With r²SCAN, we obtain for Hg2CdO2(SeO4) (space group #2) a Hg 5d PDOS per atom integrated over occupied states of 9.7, a mercury 5d band centre (filled states only, valence band top at zero) of -5.22 eV, a Cd 4d PDOS per atom integrated over occupied states of 9.9, a cadmium 4d band centre (filled states only, valence band top at zero) of -6.30 eV, a Se 4p PDOS per atom integrated over occupied states of 1.4 and a selenium 4p band centre (filled states only, valence band top at zero) of -5.90 eV.